Computed values

USnTe (P4/nmm)
functional: r2SCAN+rVV10
bare plasma frequency ωpl: 2.18 eV
root mean square (RMS) electron velocity on the Fermi surface: 2.28 ×10⁵ m/s
ρ0 × λ: 28.1 ×10⁻¹⁶ Ω m²
lowest Drude plasma frequency: 1.02 eV
max. plasma freq.: 2.57 eV
ρλ product along the best axis: 19.9 ×10⁻¹⁶ Ω m²

La₂Pt₄Zn₃Sn (P4̄m2)
functional: r2SCAN
bare plasma frequency ωpl: 3.48 eV
root mean square (RMS) electron velocity on the Fermi surface: 4.06 ×10⁵ m/s
ρ0 × λ: 18.0 ×10⁻¹⁶ Ω m²
lowest Drude plasma frequency: 2.43 eV
max. plasma freq.: 3.90 eV
ρλ product along the best axis: 14.0 ×10⁻¹⁶ Ω m²